First-principles data

ScRhAuZn (I-4m2) / r²SCAN / unscreened plasma energy of the conduction electrons: 5.10 eV / lowest principal unscreened plasma frequency: 3.40 eV / lowest plasmon excitation energy: 12.41 eV / αs (opaque sample): 41 % / visible light transmittance of a 10 nm film: 24 % / hyperbolic bandwidth: 0.20 eV
MgZn2-type Re2Y / r²SCAN / unscreened plasma energy of the conduction electrons: 4.04 eV / lowest principal unscreened plasma frequency: 3.83 eV / localized surface plasmon resonance quality factor −ε1/ε2 at 633 nm: 0.30 / αs (opaque sample): 36 % / visible light transmittance of a 10 nm film: 18 % / average interband ε₂ between 800 and 2500 nm: 56
Au5Ge (C2) / r²SCAN / unscreened plasma energy of the conduction electrons: 5.88 eV / lowest principal unscreened plasma frequency: 5.05 eV / localized surface plasmon resonance quality factor −ε1/ε2 at 633 nm: 0.71 / αs (opaque sample): 29 % / visible light transmittance of a 10 nm film: 25 % / hyperbolic bandwidth: 0.00 eV
Rh3PdTe8 (C2/m, No. 12) / r²SCAN+rVV10 / unscreened plasma energy of the conduction electrons: 4.63 eV / lowest principal unscreened plasma frequency: 3.78 eV / lowest plasmon excitation energy: 18.88 eV / localized surface plasmon resonance quality factor −ε1/ε2 at 633 nm: 0.11 / αs (opaque sample): 39 % / visible light transmittance of a 10 nm film: 21 %
IrNi4Y2As3 (P-4m2, No. 115) / r²SCAN / unscreened plasma energy of the conduction electrons: 3.36 eV / lowest principal unscreened plasma frequency: 1.40 eV / lowest plasmon excitation energy: 17.15 eV / localized surface plasmon resonance quality factor −ε1/ε2 at 633 nm: 0.02 / αs (opaque sample): 43 % / visible light transmittance of a 10 nm film: 29 %
Sr2ScTeO6 (R-3) / r²SCAN / unscreened plasma energy of the conduction electrons: 2.36 eV / lowest plasmon excitation energy: 1.11 eV / threshold photon energy ħω_ib for interband absorption: 2.88 eV / spectral width of the transmission window above the plasmon: 1.77 eV / αs (opaque sample): 79 % / visible light transmittance of a 10 nm film: 97 %
Au2Pd5La (I4/mmm, No. 139) / r²SCAN / unscreened plasma energy of the conduction electrons: 3.66 eV / lowest principal unscreened plasma frequency: 3.53 eV / lowest plasmon excitation energy: 22.85 eV / localized surface plasmon resonance quality factor −ε1/ε2 at 633 nm: 0.11 / αs (opaque sample): 42 % / visible light transmittance of a 10 nm film: 23 %
GaNiCo2Sc4 (R-3m, No. 166) / r²SCAN / unscreened plasma energy of the conduction electrons: 3.59 eV / lowest principal unscreened plasma frequency: 3.38 eV / lowest plasmon excitation energy: 13.84 eV / αs (opaque sample): 48 % / visible light transmittance of a 10 nm film: 30 % / hyperbolic bandwidth: 0.00 eV
MoTa3Ti (Cm, No. 8) / r²SCAN / unscreened plasma energy of the conduction electrons: 4.89 eV / lowest principal unscreened plasma frequency: 4.60 eV / lowest plasmon excitation energy: 21.66 eV / localized surface plasmon resonance quality factor −ε1/ε2 at 633 nm: 0.17 / αs (opaque sample): 35 % / visible light transmittance of a 10 nm film: 25 %
CaScMg2 (P4/mmm) / r²SCAN / unscreened plasma energy of the conduction electrons: 4.34 eV / lowest principal unscreened plasma frequency: 3.75 eV / lowest plasmon excitation energy: 10.67 eV / localized surface plasmon resonance quality factor −ε1/ε2 at 633 nm: 0.20 / αs (opaque sample): 39 % / visible light transmittance of a 10 nm film: 34 %
Ag3Mg2Sr (Cmcm, No. 63) / r²SCAN / unscreened plasma energy of the conduction electrons: 4.46 eV / lowest principal unscreened plasma frequency: 3.84 eV / lowest plasmon excitation energy: 8.03 eV / localized surface plasmon resonance quality factor −ε1/ε2 at 633 nm: 1.7 / αs (opaque sample): 22 % / visible light transmittance of a 10 nm film: 39 %
InOs2Pa2 (P4/mbm, No. 127) / r²SCAN / unscreened plasma energy of the conduction electrons: 3.30 eV / lowest principal unscreened plasma frequency: 3.00 eV / lowest plasmon excitation energy: 16.22 eV / localized surface plasmon resonance quality factor −ε1/ε2 at 633 nm: 0.16 / αs (opaque sample): 36 % / visible light transmittance of a 10 nm film: 15 %
Ga3RuSc3Ge2 (P-62m, No. 189) / r²SCAN / unscreened plasma energy of the conduction electrons: 2.23 eV / lowest principal unscreened plasma frequency: 2.01 eV / lowest plasmon excitation energy: 15.89 eV / αs (opaque sample): 50 % / visible light transmittance of a 10 nm film: 21 % / hyperbolic bandwidth: 0.00 eV
ZnPt6Ba2As (C2/m, No. 12) / r²SCAN / unscreened plasma energy of the conduction electrons: 3.06 eV / lowest principal unscreened plasma frequency: 1.84 eV / lowest plasmon excitation energy: 11.41 eV / αs (opaque sample): 48 % / visible light transmittance of a 10 nm film: 24 % / hyperbolic bandwidth: 0.00 eV
Al2Y6CN (Fm-3m, No. 225) / r²SCAN / unscreened plasma energy of the conduction electrons: 2.41 eV / lowest plasmon excitation energy: 0.52 eV / threshold photon energy ħω_ib for interband absorption: 0.71 eV / spectral width of the transmission window above the plasmon: 0.20 eV / αs (opaque sample): 53 % / visible light transmittance of a 10 nm film: 22 %
Ag3PdSr2 (Pmm2, No. 25) / r²SCAN / unscreened plasma energy of the conduction electrons: 4.82 eV / lowest principal unscreened plasma frequency: 3.99 eV / lowest plasmon excitation energy: 6.90 eV / localized surface plasmon resonance quality factor −ε1/ε2 at 633 nm: 0.33 / αs (opaque sample): 42 % / visible light transmittance of a 10 nm film: 38 %